First-principles data

formula; symmetry; system; functional; remark; result
VSnPtSe6; Cm; sheet, 2 layers; DFT (r2SCAN); -; magnetization M 0.1 μB/atom
V3Cr2; I4/mmm; -; SevenNet-0 (machine-learned potential); without LO-TO splitting; highest Γ-point phonon frequency 258 cm⁻¹
CoAuIn3; P3m1; -; DFT (r2SCAN); -; "cell parameter a 4.517 Å; lattice constant c 5.527 Å"
HfTe3 (hafnium tritelluride); No. 11; Hf-site Ti (Ti_Hf), 1 out of 8; DFT (r2SCAN); -; density of electronic states g(E) within roughly 0.4 eV on either side of the Fermi level 0.292 states/eV per atom